Simulation summary

With MACE-MPA-0 (machine-learned potential), we obtain for RuIr3S8 [No. 148] a bulk modulus K of 192 GPa. With r²SCAN+D3(BJ), we obtain for BiSb2Te3 [P-3m1] an a-axis lattice constant of 4.341 angstrom and a unit cell dimension c of 24.36 angstrom. Calculations on Ca4FeO5(001) surface [No. 87] (t_film = 9.4 Å) with r²SCAN+rVV10 (remark: doubtful: the run may have ended in a false, metastable or unconverged electronic or spin state) yield a calculated band gap E_g of 0.24 eV. With HSE06, we obtain for La6Sn3O2 [No. 139] (remark: doubtful: it includes the strain energy of another functional's geometry) a formation energy of -1.64 eV per atom. Calculations on the (001) surface of ScNb2O6 [P21/c] (11.3 Å film) with HSE06 (remark: doubtful: it includes the strain energy of another functional's geometry) yield a surface energy σ of 0.58 J m⁻². With PBEsol, we obtain for Zr2CuAl5 [No. 55] a density of states within about 0.4 eV of the Fermi energy of 0.270 states/eV per atom. Calculations on Ga incorporated on the Au sublattice (5-fold site) in Sr2Au3Zn4Al [No. 21] (1 in every 9 substituted) with PBEsol yield a substitution energy of 0.50 eV. With rev-vdW-DF2, we obtain for YbLuO2Cl2 [P2/m] a theoretical density of 6.848 g cm⁻³, a nearest-neighbor distance averaged over all atoms of 2.385 angstrom, an a-axis lattice constant of 6.409 angstrom, a lattice parameter b of 3.700 angstrom, a unit cell dimension c of 9.465 angstrom and a ∠(a, c) of the conventional cell of 103.1 degrees.